Computed values

Formula; Symmetry; Case; Functional; Remark; Result
AgBr2ClCs; #139; -; DFT-r2SCAN; doubtful: two programs disagree under PBEsol; reflectance (589 nm) 23.72 %
AsPSb2Si2Zn2; #1; P1 ordering, 50% unlike pairs; PET-MAD-S 1.6 (machine-learned potential); -; B_0 62 GPa
hafnium oxide HfO2; #60; uniaxial [001] strain of -0.75%; DFT-r2SCAN; -; "strain energy E_s 0.547 meV atom⁻¹; uniaxial stress (tension positive) -1.753 GPa"
C8H4As2; P21/c; at 2 GPa; HSE06+D3; -; V/N 13.0 A^3/atom
hafnium titanium cobalt boride HfTiCo2B6; #12; -; DFT-PBEsol; -; V/N 8.5 A^3/atom
Al3Ca3Ge2NbO14; #150; -; DFT-HSE06; -; "calculated direct band gap 5.550 eV; hole eff. mass (directional harmonic avg.) 2.327 m₀"
Ag4Cu3Al intermetallic; #139; -; DFT-HSE06; doubtful: it includes the strain energy of another functional's geometry; formation energy per atom 0.02 eV atom⁻¹
Ca2HP; #129; -; PBE0; -; calculated energy band gap 2.34 eV
CuMo8 intermetallic; #139; -; EAM (force field); -; V/N 15.4 A^3/atom
B4NP2As; P3m1; at 7.5 GPa; DFT-PBEsol; -; V/N 10.3 A^3/atom
Ti2Co3NiSiGe3; P1; +1% uniaxial strain along [100]; r2SCAN+SOC; -; near-Fermi-level density of states (DOS, window half-width ≈ 0.2 eV) 0.711 states/eV per atom
palladium nickel germanide PdNiGe2; #11; pressurized to 6 GPa; DFT-r2SCAN; -; calculated energy band gap 0.00 eV
Nb2Ti3V4 intermetallic; #164; +2% equibiaxial strain in (0001); HISS; -; calculated energy band gap 0.00 eV
calcium iodide CaI2; #62; -; DFT-PBEsol; -; "v_t (polycrystal) 1.240 km/s; θ_D from the mean sound velocity 120.1 K"
nickel gold oxide Ni3AuO; #221; -; PET-MAD-S 1.6 (machine-learned potential); -; "arithmetic mean of the Voigt and Reuss shear moduli 61.68 GPa; polycrystalline Young's modulus (Hill) 168.4 GPa; elastic tensor component C11 300.7 GPa; elastic tensor component C12 162.4 GPa; elastic tensor component C44 57.15 GPa; ν_H 0.365"
cesium nickel fluoride Cs2NiF4; #139; -; DFT-PBEsol; -; V/N 18.0 A^3/atom